Simulation summary

La6RhPt5 (space group C2/m) by r2SCAN => n(La 5d) per atom summed over filled states 2.0, lanthanum 5d band centre (filled states only, Fermi level at zero) -2.76 eV, n(La 4f) per atom summed over filled states 0.2, lanthanum 4f band centre (filled states only, Fermi level at zero) -2.40 eV, n(Rh 4d) per atom summed over filled states 8.4, rhodium 4d band centre (filled states only, Fermi level at zero) -2.14 eV
Ni3AuP8 (space group R-3) by r2SCAN => n(Ni 3d) per atom summed over filled states 8.7, nickel 3d band centre (filled states only, Fermi level at zero) -3.52 eV, n(Au 5d) per atom summed over filled states 9.1, gold 5d band centre (filled states only, Fermi level at zero) -6.65 eV, n(P 3p) per atom summed over filled states 3.5, phosphorus 3p band centre (filled states only, Fermi level at zero) -4.59 eV
Pu2AsO2 (space group P-3m1) by r2SCAN => n(As 4p) per atom summed over filled states 3.5, arsenic 4p band centre (filled states only, Fermi level at zero) -1.91 eV, n(O 2p) per atom summed over filled states 4.7, oxygen 2p band centre (filled states only, Fermi level at zero) -4.81 eV
Mg2Rh4GaSi (space group P4/mmm) by r2SCAN => n(Rh 4d) per atom summed over filled states 8.6, rhodium 4d band centre (filled states only, Fermi level at zero) -2.77 eV, n(Ga 4s) per atom summed over filled states 1.2, gallium 4s band centre (filled states only, Fermi level at zero) -7.53 eV, n(Ga 4p) per atom summed over filled states 2.4, gallium 4p band centre (filled states only, Fermi level at zero) -3.86 eV